DFT results

LaAuS2 [C2/m] was studied in MACE-MPA-0 (machine-learned potential), where its volume equals 28.9 Å³/atom.

SnCSi8 [Cm] was studied in GGA-PBEsol, where its volume equals 18.7 Å³/atom.

Within r2SCAN+SOC, KTlS [P21/m] is found to have a volume of 31.6 Å³/atom.

Within r²SCAN, chalcopyrite CdSiAs2 is found to have a volume of 24.0 Å³/atom.

ordered KI0.25Cl0.75 [Pm-3m] was studied in LDA, where its volume equals 31.6 Å³/atom.

Within GGA-PBEsol, CaCu2AsSb [P3m1] is found to have a volume of 20.5 Å³/atom.

Within r²SCAN, ZrHf2S [Cmcm] is found to have a volume of 19.0 Å³/atom.

ordered AlP0.5As0.5 [Pca21] was studied in PET-OMat-S (machine-learned potential), where its volume equals 20.3 Å³/atom.

Within GGA-PBEsol, WMoGe2Si2 [Amm2] is found to have a volume of 14.1 Å³/atom.

Co2AgSn4 [C2/m] was studied in GGA-PBEsol, where its volume equals 19.1 Å³/atom.

Within GGA-PBEsol, LiNbO3-type ZnSnO3 [R3c] is found to have a volume of 11.3 Å³/atom.

CsTl4I5 [Immm] was studied in PET-OMat-S (machine-learned potential), where its volume equals 48.2 Å³/atom.